1. Mg3RhPt2 (space group P-3m1), (10-10) surface, 11.4 Å film: r²SCAN electron work function 4.1 eV
2. Ag5SnSe6 (space group C2/m), (010) surface, 5.8 Å film: r2SCAN+SOC electron work function 4.9 eV
3. Cu₂Ge₃O₈(110) (space group C2/m), 9.7 Å thick film: GGA-PBEsol (remark: not the ground state; doubtful: the run may have ended in a false, metastable or unconverged electronic or spin state) electron work function 6.3 eV
4. Au₂Sn(101) (space group I4/mmm), 13.6 Å thick film: GGA-PBEsol electron work function 4.4 eV
5. La₃Cu₂Zn(110) (space group P4/mmm), 10.3 Å thick film: vdW-DF3-opt2 electron work function 3.1 eV
6. TaW₆(10-10) (space group R-3), 3.4 Å thick film: GGA-PBEsol electron work function 4.7 eV
7. HfPt₂, (101) film, approximately 13 Å in thickness, {301}-oriented with respect to the parent tetragonal axes: optB88-vdW electron work function 5.1 eV
8. Ti₅Te₄(110) (space group I4/m), 14.3 Å thick film: HISS electron work function 3.9 eV